First-principles data

The (20-23) surface of alpha-MnTe (P63/mmc) was studied in r2SCAN+rVV10, where its surface energy σ equals 0.57 J/m^2.
Cu2 Ga1 In1 S4 (I4̄2m) was studied in HSE06, where its calculated direct band gap equals 1.43 eV.
LiCa2Mn2P3 (Cmcm) was studied in HSE06, where its calculated bandgap equals 1.53 eV.
Co2NiAl2 (I4mm) was studied in PBEsol, where its average volume per atom equals 11.2 Å^3/atom.